## hexagonal AuSn (0001)/cubic InAs (111)A interface
r²SCAN+rVV10 results
remark: this method failed a lab check: work of separation
interface separation energy: 1.09 J m-2

## HfTiMnFe in P4mm, #99
DFT (r2SCAN) results
AU: 0.70

## Ba3P4O13 (barium tetraphosphate) in P-1, #2, at 300 K
DFT (r2SCAN) results
phononic part of the thermal conductivity: 0.81 W/(m·K)
lattice thermal conductivity κ_pure of isotopically pure material: 0.81 W/(m·K)
lattice heat diffusivity: 0.44 mm²/s
heat-capacity-weighted anharmonic linewidth (% of frequency): 3.8

## Sc2CrAuC in P4/mmm, #123
DFT (r2SCAN) results
Au-site Vzz: 16.9 ×10²¹ V/m²
ηQ(Au): 0.00
magnitude of the Au quadrupole coupling constant: 223 MHz
Au NQR frequency ν_NQR (highest line): 112 MHz